Task: estimate the LDA result for a parallel bilayer of CdI2-type CaCl2 on InSe in AbbA CaB stacking (stacking notation starts at the bottom, capitals mark anions, common in-plane lattice imposed on the layers) (remark: not checked against measurements).
Answer: stacking energy relative to AbbA BcA -7.59 meV per unit cell, vertical distance between the nearest atomic planes of adjacent layers 2.843 Å, Δφ (electrostatic potential in vacuum, above minus below) 64.4 mV, interlayer shear mode (SM) frequency for rigid layers 21.2 cm-1 and interlayer breathing mode of rigid layers 33.5 cm-1

Task: estimate the r2SCAN-D4//rev-vdW-DF2 result for the sublimation 1/2 Al2(NEt2)2H4(s) → AlC4H12N(g) (molecular crystal, space group P21/c, Z = 2 in the primitive cell) (remark: the same calculation in rev-vdW-DF2 missed its lab check on differences between like compounds).
Answer: static sublimation energy without vibrational contributions 165.3 kJ/mol and molar sublimation enthalpy Δ_subH_m(298 K) 159.1 kJ/mol

Q: What does LAK with a full core hole on r2SCAN geometries give for an O atom (of a hydroxyl; neighbours Ga at 1.91 Å (which has 4 O), Zn at 2.01 Å (4 O), In at 2.41 Å (6 O); H at 0.996 Å; 1.0 Å from the defect) at interstitial H (charge +1; as a hydroxyl; nearest metals Zn at 2.4 Å, Ga at 2.5 Å, Ga at 2.5 Å, In at 2.6 Å and In at 3.0 Å) in low-density a-InGaZnO4 (ρ = 5.53 g/cm³) (remark: such values missed their lab check; a learned potential made the glass)?
A: The shift in the O K-edge absorption threshold with respect to the same atom without the defect is 2.01 eV and the O K-edge absorption centroid shift relative to the same atom without the defect is 1.19 eV.

Task: estimate the r2SCAN-D4//ωB97X-D3(BJ) result for the dissociation of an isolated InFI2 molecule into InFI and I⁻ upon capture of a free electron (remark: not checked against measurements).
Answer: thermodynamic threshold (T = 0 K) -0.50 eV

Task: estimate the transition-state theory on HSE06-D3(BJ)//r2SCAN+rVV10 result for the reaction O-H* + MoF6 → O-MoF5* + HF at a full inhibitor layer of ethanol (bound by EtOH + OH* → C2H5O* + H2O; 5.4 per nm²), less one molecule per cell, on amorphous Al2O3 with 7.2 OH per nm² (1.11 nm² cell, gas at 10 Pa) (remark: not checked against measurements; one patch of a glass that a learned potential made; the slab has a lower form; with estimated vibrations).
Answer: log10[k(400 °C)/s⁻¹] for the adsorbed precursor state reacting 2.9

Task: estimate the rev-vdW-DF2//r2SCAN+rVV10 result for the reaction Ru(EtCp)2 → C14H17Ru* + H* (by C-H scission; Ru(EtCp)2 = bis(ethylcyclopentadienyl)ruthenium) at a full inhibitor layer of 1-octanethiol (bound by OctSH → C8H17S* + ½ H2; 6.1 per nm²) on bare (111) face of copper (in-plane cell area 1.48 nm²) (remark: not checked against measurements; a structure isn't fully relaxed; a surface atom is drawn up, over an unknown barrier; from a constrained structure, not a true saddle).
Answer: ETS relative to the separated reactants 9.23 eV, activation energy Ea referenced to the adsorbed state 9.66 eV and ΔETS, inhibited minus uninhibited surface, each at its best site 8.89 eV

Q: What does rev-vdW-DF2 give for the reaction MoH2(cyclo[CCHCHCHCH])(Cp)* → MoH2(Cp)* + cyclo[CCHCHCHCH]* on Si-terminated Mo3Si(110)?
A: The Mo-C bond length in the transition state (breaking bond) is 3.23 Å, the abs(ν_imag) at the TS, rigid slab is 117 cm-1, the net QTAIM charge on the adsorbate in the transition state is -1.11 e and the zero-point energy contribution to the forward activation barrier is -0.05 eV.

Q: What does HSE06 on r2SCAN geometries (VASP) give for substitutional As on the Ga sublattice at an anti-phase boundary on (110) in GaP (space group F-43m) (after a lateral shift from the ideal structure, charge state 0) (remark: not checked against measurements; the reference site may not be converged)?
A: The E_seg at the site nearest the fault plane, negative for binding is -0.592 eV.